| Compound | Symmetry | Case | Theory | Remark | ²⁹Si isotropic hyperfine coupling constant [MHz] | ²⁹Si anisotropic HFCC A_aniso (A∥ = A_iso + 2A_aniso) [MHz] |
|---|---|---|---|---|---|---|
| silicon-I | - | Al in an interstitial position (Al_i), charge +2, spin 1/2, about Td symmetry, nucleus: Si with 4 Si at 2.35 to 2.36 Å, 4.54 Å from the atom with the most spin, mean of 12 alike | HSE06 | the isotropic part lacks core polarization | -3.14 | -0.96 |
| 4H-silicon carbide | P63mc | B-vacancy pair (B_C–v_C), 4H polytype, charge 0, spin 1/2, on the quasi-cubic site of C and the quasi-cubic site of C, about C1 symmetry, nucleus: Si with 3 C at 1.87 to 1.92 Å, 3.21 Å from the atom with the most spin | DD-PBE0 on HSE06 geometries | the isotropic part lacks core polarization | -172 | -19.4 |
| Si2N2O | Cmc21 | vacancy of Si next to interstitial H, charge -2, spin 1/2, about C1 symmetry, nucleus: Si with 1 O at 1.62 Å and 3 N at 1.69 to 1.75 Å, 1.69 Å from the atom with the most spin | HSE06 | the isotropic part lacks core polarization | 35.4 | -1.95 |
| zinc blende Si0.5Ge0.5 | - | B in an interstitial position (B_i), an ordered alloy, charge 0, spin 1/2, about Cs symmetry, nucleus: Si with 1 B at 1.95 Å and 3 Ge at 2.38 to 2.45 Å, 3.31 Å from the atom with the most spin | PBEsol on HSE06 geometries | this charge is never the stable one; the isotropic part lacks core polarization | -70.0 | -1.64 |
| α-quartz SiO2 | P3221 | interstitial F, charge 0, spin 1/2, about C1 symmetry, nucleus: Si with 4 O at 1.61 to 1.62 Å, 6.52 Å from the atom with the most spin | HSE06 | the isotropic part lacks core polarization | -1.31 | -0.21 |
| beta-Si3N4 | P63/m | Ti on Si's site, charge -1, spin 1/2, about Cs symmetry, nucleus: Si with 4 N at 1.73 to 1.74 Å, 4.58 Å from the atom with the most spin | DD-PBE0 on HSE06 geometries | the isotropic part lacks core polarization | -6.33 | -0.49 |
| HfSiO4 | I41/amd | vacancy of O next to interstitial H, charge 0, spin 1/2, about Cs symmetry, nucleus: Si with 4 O at 1.62 to 1.63 Å, 3.6 Å from the atom with the most spin | HSE06 | this charge is never the stable one; the isotropic part lacks core polarization | -48.5 | -1.03 |